First-principles data

According to DFT (PBEsol), PbCdSn₂Te₄ (space group Imma) has a volume per atom of 30 Å3/atom.
According to mTASK, IrSnTe (space group P2₁/c) has an onset of the high-absorption region (α ≥ 10/μm) of 1.440 eV, a reflectivity at 589 nm of 44.14 %, a RI at 589 nm of 4.463, an extinction coefficient at 589 nm of 1.454, a RI at 193 nm of 1.643 and an extinction coefficient at 193 nm of 2.529.
At the r²SCAN0 level, C₁₀H₁₀Br₂O₂ (space group Cc) shows a calculated band gap of 3.7 eV.
At the SevenNet-0 (machine-learned potential) level, CoAgCu5 (space group R3m) shows a volume per atom of 13 Å3/atom.
According to hybrid DFT (HSE06), V₂Sn (space group Cmcm) (constrained to the V₂Al lattice) has a calculated band gap of 0.0 eV.
According to DFT (PBEsol), Y₆Ru₄ZnCd (space group P4/mmm) (-1.5% strain applied along the [001] axis) has a calculated band gap of 0.0 eV.
According to DFT-LDA, C4Cl6 (space group C2/m) has a directionally averaged hole effective mass (harmonic mean) of 2.080 m_e.
According to PET-OMAD-S (machine-learned potential), InAs₄Al₂N₇ (space group R3m) has a volume per atom of 15 Å3/atom.
At the PBEsol+SOC level, LiLa₂FeO₆ (space group R3̄) (-1.5% strain applied along the [0001] axis) (remark: not the ground state) shows a directionally averaged hole effective mass (harmonic mean) of 1.241 m_e, a maximum spin magnetic moment on a single atom of 2.272 μ_B and a largest magnitude of the atomic orbital moment μL of 0.001 μ_B.
According to r²SCAN-L, AuAgSn₄ (space group P4/mmm) (remark: doubtful: it includes the strain energy of another functional's geometry) has a formation energy per atom of 0.1 eV per atom.
According to DFT (PBEsol), BaSrAgP (space group F4̄3m) has a formation energy per atom of -0.6 eV per atom.
According to DFT (PBEsol), Hf₂N₂O (space group I4/mmm) has an εs of 13.
According to MS-PBEl, Pb₂ScO₃F (space group P4/nmm) has a calculated band gap of 2.2 eV.
At the PBEsol0 level, GeSb₂S₄ (space group R3m) (remark: doubtful) shows a calculated band gap of 0.6 eV.
According to LAK, Nb2MoSiGe5 (space group C2) has a near-Fermi-level density of states (DOS, window half-width ≈ 0.2 eV) of 0.321 states/eV per atom.
At the hybrid DFT (HSE06) level, Sc₂VAsO₈ (space group Amm2) shows a calculated band gap of 4.9 eV.
At the DFT (PBEsol) level, Y₂Nb₂SiO₉ (space group C2/m) (constrained to the La₂Nb₂SiO₉ lattice) shows a calculated minimum direct energy gap of 0.431 eV.
At the rev-vdW-DF2 level, AgC₄N₃ (space group Ima2) (+0.8% isotropic strain within the (010) plane) shows a calculated minimum direct energy gap of 3.405 eV.
At the hybrid DFT (HSE06) level, HfFe₂Al (space group Fm3̄m) (-2% strain applied along the [110] axis) shows a maximum spin magnetic moment on a single atom of 0.728 μ_B.
According to GFN1-xTB (tight binding), Ag₉Cu (space group P4/m) (remark: without LO-TO splitting) has a highest phonon wavenumber at q = 0 (without LO–TO splitting) of 163 cm-1.
According to DFT (r2SCAN), ZrCdAl₂ (space group P4/mmm) has a C13 of 55.85 GPa, a C33 of 189.9 GPa, a C44 of 68.20 GPa, a Voigt-Reuss-Hill Poisson ratio ν_VRH of 0.223, a longitudinal sound speed in the polycrystalline material of 5.821 km s⁻¹ and a polycrystalline transverse sound velocity of 3.475 km s⁻¹.
At the PET-OMat-S (machine-learned potential) level, CsCl-type TiRu shows a longitudinal sound speed in the polycrystalline material of 6.442 km s⁻¹, a polycrystalline transverse sound velocity of 3.581 km s⁻¹ and a ΘD (elastic) of 485.6 K.
According to PET-OMAD-S (machine-learned potential), BaTiIrGa (space group F-43m) has a lowest optical phonon frequency at Γ (imaginary shown as negative) of 92.89 cm-1.
According to MS2, rhombohedral BiAlO₃ (space group R3c) (+2.4% [112̄0] uniaxial strain, lateral dimensions fixed) (remark: doubtful) has a directionally averaged hole effective mass (harmonic mean) of 2.464 m_e.
According to DFT-LDA, SnCd₄Se₄Te (space group R3m) (remark: doubtful: it includes the strain energy of another functional's geometry) has a formation energy per atom of -0.4 eV per atom.
At the PET-OMat-S (machine-learned potential) level, Mn5Co3Ni6 (space group Cm) shows a Hill shear modulus of 89.44 GPa, a Hill-averaged Young's modulus of 208.1 GPa, a Voigt-Reuss-Hill Poisson ratio ν_VRH of 0.164, a longitudinal sound speed in the polycrystalline material of 5.025 km s⁻¹, a polycrystalline transverse sound velocity of 3.187 km s⁻¹ and a ΘD (elastic) of 471.8 K.
At the DFT (r2SCAN) level, Pb₃Sn₂ZnS₆ (space group C2/m) shows a Hill shear modulus of 17.28 GPa, a Hill-averaged Young's modulus of 44.70 GPa, a Voigt-Reuss-Hill Poisson ratio ν_VRH of 0.294, a longitudinal sound speed in the polycrystalline material of 3.076 km s⁻¹ and a polycrystalline transverse sound velocity of 1.663 km s⁻¹.
According to hybrid DFT (HSE06), Mg₄IrCu₃ (space group P4/mmm) has a volume per atom of 15 Å3/atom.
According to DFT (r2SCAN), Ir₆LiAl₅ (space group Cmmm) has a near-Fermi-level density of states (DOS, window half-width ≈ 0.4 eV) of 0.184 states/eV per atom.
At the MACE-MPA-0+D3(BJ) (machine-learned potential) level, CdGePSb (space group Pc) (ordered, space group P1, 50% unlike pairs) shows a volume per atom of 26 Å3/atom.
According to MACE-MPA-0 (machine-learned potential), Sr₂CuInO₃S (space group P4/nmm) has a volume per atom of 17 Å3/atom.
According to vdW-DF-C09, LiTaRhTl (space group F4̄3m) has a C44 of 77.39 GPa, a Voigt-Reuss-Hill Poisson ratio ν_VRH of 0.333, a longitudinal sound speed in the polycrystalline material of 4.233 km s⁻¹, a polycrystalline transverse sound velocity of 2.118 km s⁻¹ and a ΘD (elastic) of 281.2 K.